First-principles data

* (111) surface of SrF₂, ligand transfer F* + Si(CH3)4 → CH3* + SiF(CH3)3, which hands CH3 to a top Sr atom (originally bonded to 7 F), 1.29 nm² cell: r²SCAN+rVV10 C-Sr separation at the saddle point (bond formed in the reaction) 2.65 Å, Si-F separation at the saddle point (bond formed in the reaction) 1.69 Å, Si-C separation at the saddle point (bond broken in the reaction) 3.15 Å, F-Sr separation at the saddle point (bond broken in the reaction) 3.15 Å, lower limit of the imaginary vibrational frequency at the transition state 61 1/cm